Computed values

## DyCuPb (space group P4_222)
PET-OMat-S (machine-learned potential) results
maximum zone-centre phonon frequency ω_max of the modelled cell: 141.2 1/cm
energy relative to the ordered F-43m structure: 353.6 meV per atom

## Sn2GeSe3 (space group C2/c)
PET-MAD-S 1.6 (machine-learned potential) results
maximum zone-centre phonon frequency ω_max of the modelled cell: 155.5 1/cm
energy relative to the ordered Immm structure: -4.145 meV per atom

## Y2NiO4 (space group I4/mmm)
DFT (PBEsol) results
maximum zone-centre phonon frequency ω_max of the modelled cell: 786.8 1/cm
maximum atom-resolved spin moment: 1.140 μ_B

## WHfO4 (space group P4/nbm)
CHGNet 0.3.0 (machine-learned potential) results
maximum zone-centre phonon frequency ω_max of the modelled cell: 635.8 1/cm